Simulation summary

| Compound | Case | Functional | Remark | Result |
|---|---|---|---|---|
| atomic O adsorbed on bare bixbyite Y2O3(111) | 0.52 adsorbates per nm² | rev-vdW-DF2//r2SCAN+rVV10 | not checked against measurements | adsorption energy E_ads (negative = exothermic) -3.25 eV; E_ads (vs. ½ O2) -0.17 eV |
| AlH3 adsorbed on Ir(111) | - | r2SCAN+rVV10//rev-vdW-DF2 | the same calculation in rev-vdW-DF2 missed its lab check; a bond is so stretched that an adsorbate may be little more than its pieces | E_ads (negative if bound) -4.87 eV; E_form (ref. Al(s), H2(g)) -3.33 eV |
| SiF4 on a chlorinated rutile TiO2(110) slab with 2.6 terminal and 2.6 bridging Cl per square nanometre | coverage 0.87 × 10¹⁴ cm⁻², molecular state | RPBE-D3//r2SCAN+rVV10 | not checked against measurements; depends on the slab's thickness; at best metastable, as a reacted form is lower in r2SCAN+rVV10 | adsorption energy E_ads (negative = exothermic) -0.39 eV |
| MeOH adsorbed on Ge(100)-(2×1), with one H on each dimer atom | coverage 0.78 × 10¹⁴ cm⁻², molecular state | RPBE-D3//r2SCAN+rVV10 | not checked against measurements | adsorption energy E_ads (negative = exothermic) -0.25 eV |
| SiBr3CH3 surface species on tetragonal MoSi2(110) with Mo and Si in the outermost layer | - | optB88-vdW//rev-vdW-DF2 | the same calculation in rev-vdW-DF2 missed its lab check | E_ads (negative if bound) -2.33 eV; formation energy ΔE_f with respect to gaseous CH4, SiH4, HBr and H2 -4.65 eV |
| BuSH adsorbed on dried amorphous SiO2, with strained, exposed Si and 1.4 free OH per nm² | coverage 0.69 per nm², intact | r2SCAN+rVV10 | this method missed its lab check; one small patch, and a learned potential made the glass; the surface is metastable, as it has a lower form | adsorption energy E_ads (negative = exothermic) -1.19 eV |
| pyrrole adsorbed on Si(100)-(2×1), with one Cl on each dimer atom | coverage 0.85 × 10¹⁴ cm⁻², molecular state | rev-vdW-DF2//r2SCAN+rVV10 | not checked against measurements | adsorption energy E_ads (negative = exothermic) -0.27 eV |
| SiH(NMe2)3 adsorbed on bare Cu2O(111) | coverage 0.81 × 10¹⁴ cm⁻², molecular state | HSE06-D3//r2SCAN+rVV10 | not checked against measurements; at best metastable, as a reacted form is lower in r2SCAN+rVV10 | adsorption energy E_ads (negative = exothermic) -1.85 eV |